Calculated properties

Within ωB97X-D3(BJ), gaseous RuH(hfac)(CO)2⁺ (doublet, cation of: dicarbonyl(hexafluoroacetylacetonato)hydridoruthenium) is found to have a Hirshfeld atomic charge of Ru of 0.57 e, a Hirshfeld charge q of the H atom bonded only to the central Ru of 0.03 e, a summed Hirshfeld atomic charges of the hexafluoroacetylacetonato ligand of 0.01 e, a Hirshfeld charge on each CO ligand of 0.19 e, a Ru Hirshfeld spin population of 0.80 and a Hirshfeld spin on the terminal H bound directly to the central Ru of 0.00.